First-principles data

With GAM, we obtain for Ba3Sr2SnS6 [C2, No. 5] an average volume per atom of 31.2 Å³ per atom.
With LDA, we obtain for Na3HF2 [Immm, No. 71] an average volume per atom of 11.9 Å³ per atom.
Calculations on TaRuCo [P63/mmc, No. 194] (at 9 GPa) with SG4 yield an average volume per atom of 13.1 Å³ per atom.
With TM, we obtain for Rb2AuCl [Cmcm, No. 63] (-2.4% uniaxial deformation along [010]) an average volume per atom of 35.0 Å³ per atom.
Calculations on MgAg2SiSe4 [I-42m, No. 121] (-3% uniaxial deformation along [001]) with HSE06 yield an average volume per atom of 25.2 Å³ per atom.
Calculations on Cd2Zn3Se5 [Imm2, No. 44] with SOGGA yield an average volume per atom of 24.3 Å³ per atom.
With rSCAN, we obtain for ScAgZn2 [Fm-3m, No. 225] an average volume per atom of 16.4 Å³ per atom.
With rigid-ion Morse (force field), we obtain for MgZn2O3 [I4/mmm, No. 139] (at 4.5 GPa) an average volume per atom of 9.0 Å³ per atom.
Calculations on Hf4AlN2Te [P-6m2, No. 187] with PBEsol yield an average volume per atom of 16.0 Å³ per atom.
With r2SCAN+SOC, we obtain for Ti4O [Pm-3m, No. 221] an average volume per atom of 14.3 Å³ per atom.
With HISS, we obtain for Zn2STe [P3m1, No. 156] ((11-20) biaxial strain, ε = +1.2%) an average volume per atom of 24.2 Å³ per atom.
Calculations on NaRhF6 [R-3, No. 148] with r2SCAN+D3(BJ)-ATM yield an average volume per atom of 13.7 Å³ per atom.
With PBEsol, we obtain for Sc3GeSe2 [Immm, No. 71] (+1.5% uniaxial deformation along [100]) an average volume per atom of 20.0 Å³ per atom.
With rev-vdW-DF2, we obtain for ZrPt2Se3Te3 [P3m1, No. 156] an average volume per atom of 25.2 Å³ per atom.
With optB88-vdW, we obtain for BAl3P3As [Pm, No. 6] an average volume per atom of 19.0 Å³ per atom.
With SevenNet-0 (machine-learned potential), we obtain for NbGaF6 [P312, No. 149] (remark: doubtful: it relaxed to a cell whose proportions differ from the given one's by over 8%) an average volume per atom of 19.0 Å³ per atom.